Simulation summary

bare Ru(0001) surface, tricarbonyl(trimethylenemethane)ruthenium adsorbed on a full inhibitor layer of phenylphosphonic acid (bound by PhPO3H2 → PC6H6O3* + ½ H2; 1.9 per nm²), 1.57 nm² cell by r²SCAN+rVV10 → closest approach of the molecule's O to any inhibitor H atom 2.49 Å, net Bader charge on the adsorbed molecule -0.02 e